Calculated properties

cubic hafnium vanadate [Pa-3, No. 205], Ir_V defect, substitution level 1/8 | HSE06 | computed largest energy gap near the Fermi level: 2.210 eV | computed HOMO-LUMO energy gap ΔE_HL: 2.210 eV
tetragonal Al2TeSe4 [I4/m, No. 87], (100) facet, film 11.2 angstroms in thickness | HSEsol | computed band gap: 1.74 eV
PtCu6 [I4/mmm], (001) surface, 11.4 Å film | HSE06 | computed band gap: 0.00 eV
SnAg3, (100)-oriented film, film thickness ca. 9 Å, Miller–Bravais indices {11-20} in the hexagonal parent, Au substitution at the outermost Ag positions | N12 | WF: 4.28 eV